First-principles data

[transition-state theory on HSE06-D3(BJ)//r²SCAN+rVV10] α-cristobalite SiO2(101) surface with 4.9 single silanols/nm², etch step (*O)SiF3 + CF2(g) → SiF3-CF2-*O (CF2 inserting into the Si-O back bond; once the site has reacted with 2 HF), 1.63 nm² cell (remark: r2SCAN+rVV10 missed its lab check on barriers): log10 of the rate of crossing the barrier in s⁻¹ (from the gas at 1 Torr, per free site, 25 °C) = -10.2, log10 of the rate of crossing the barrier in s⁻¹ (from the gas at 1 Torr, per free site, 250 °C) = -5.9, log10 of the rate of crossing the barrier in s⁻¹ (from the gas at 1 Torr, per free site, 600 °C) = -3.4, log10 of the rate constant of crossing the barrier in s⁻¹ (from the adsorbed state, 25 °C) = -3.7, log10 of the rate constant of crossing the barrier in s⁻¹ (from the adsorbed state, 250 °C) = 2.5, log10 of the rate constant of crossing the barrier in s⁻¹ (from the adsorbed state, 600 °C) = 5.8